First-principles data

DFT-r2SCAN run on Ti₂Nb₈Ge₃Si₃ [#1], neutral Ti-on-Si antisite defect (site 1 of 2), 32-atom supercell finished: average outward relaxation of the first-neighbor shell around the defect = 0.045 Å, maximum change in position of a host atom = 0.116 Å